[YF2(H2O)6]+ (solvent: water), dodecahedral, S = 0 | B3LYP-D4/C-PCM with no outer waters | bond length from Y to F: 2.126 Å | shortest bond length from Y to water: 2.455 Å | longest bond length from Y to water: 2.508 Å